Calculated properties

At the HSE06 hybrid DFT level, ZnK2SbCl in P63/mmc shows a theoretical bandgap energy of 1.47 eV. According to r2SCAN meta-GGA, Pd2Ca2NH in Pmmm has a theoretical bandgap energy of 0.00 eV.